Computed values

When SrAl₂Ge₂O₈ [P3̄] is calculated with r2SCAN, the electron mass (in the ab plane) is 0.44 m_e and the electron mass (along c) is 0.48 m_e.

We ran r2SCAN+rVV10 on KDy(C₂O₄)(SO₄)·H₂O [P2₁/c] and found that its electron mass (along b) is 1.7 m_e, its electron mass (at 7° from the normal to the bc plane) is 10 m_e and its electron mass (at 7° from c) is 12 m_e.

We ran r2SCAN+U on NaV2O4 [Pmc21] and found that its electron mass (along c) is 6.2 m_e and its electron mass (along a) is 7.8 m_e.

We ran r2SCAN+rVV10 on Rb4P2Se9 [C2/c] and found that its electron mass (at 2° from [10−1]) is 1.3 m_e, its electron mass (along b) is 1.4 m_e and its electron mass (at 24° from the normal to the bc plane) is 6.8 m_e.

When K2CoF5 [Pmmm] is calculated with r2SCAN+U, the electron mass (along a) is 29 m_e.

When CsFeMo2O8 [P-3] is calculated with r2SCAN+U, the electron mass (in the ab plane) is 2.8 m_e.

We ran r2SCAN+U+rVV10 on MgMn4Cr2O12 [C2] and found that its electron mass (along b) is 2.5 m_e, its electron mass (at 4° from a) is 3.6 m_e and its electron mass (at 4° from the normal to the ab plane) is 6.0 m_e.

We ran r2SCAN+rVV10 on C₁₃H₁₄N₂O₃S [P1̄] and found that its electron mass (at 16° from the normal to the ac plane) is 2.6 m_e and its electron mass (at 16° from a) is 3.8 m_e.